DFT results

## Co₃Ni₃GeSi₅ in Pmm2
TASK results
DOS within ~0.4 eV of EF: 0.291 states/eV per atom
spin polarisation near the Fermi level: -28.76 %
maximum site-projected spin moment: 0.625 μB

## Ba₂Ir₂Al₇Tl in P2/m
HSE results
remark: doubtful
DOS within ~0.4 eV of EF: 0.260 states/eV per atom

## Pt₇Ge₃Si in P-6m2, with the lattice vectors of Ni₇Ge₃Si
HSE results
DOS within ~0.4 eV of EF: 0.228 states/eV per atom

## C₉H₇Sb₃ in P-1
r²SCAN results
DOS within ~0.4 eV of EF: 0.068 states/eV per atom

## Nb₂AsP in Cm, uniaxial strain ∥ [001]: +3%
AM05 results
DOS within ~0.4 eV of EF: 0.291 states/eV per atom

## CaNi₂Pd₂Al₆ in Amm2, with the lattice vectors of CaNi₂Pd₂Ga₆
GGA-PBEsol results
DOS within ~0.4 eV of EF: 0.393 states/eV per atom

## CrCu₃ in I4/mmm, with the lattice vectors of CrAl₃
GGA-PBEsol results
DOS within ~0.4 eV of EF: 0.451 states/eV per atom
Voigt–Reuss–Hill shear modulus: 33.98 GPa
Hill Young's modulus EH: 85.52 GPa
maximum site-projected spin moment: 3.446 μB
ν_VRH: 0.258

## Hf₅S₂Se₆Te₂ in P3m1, +2.4% biaxial strain parallel to (0001)
LDA results
DOS within ~0.4 eV of EF: 0.221 states/eV per atom

## Sc₈AlInBi₂N₄ in Imm2, (001) biaxial strain, ε∥ = +3%, ε⊥ = 0
HSE results
DOS within ~0.4 eV of EF: 0.412 states/eV per atom

## Cr₇Se₈ in C2/m
GGA-PBEsol results
DOS within ~0.4 eV of EF: 0.635 states/eV per atom
spin polarisation near the Fermi level: 28.34 %
maximum site-projected spin moment: 3.095 μB

## In₆S₂Te₇ in C2/m
r²SCAN results
DOS within ~0.4 eV of EF: 0.316 states/eV per atom

## Mn₄P₃ in C2/m, at 9 GPa
HSE results
DOS within ~0.4 eV of EF: 0.336 states/eV per atom
spin polarisation near the Fermi level: -23.17 %
maximum site-projected spin moment: 3.344 μB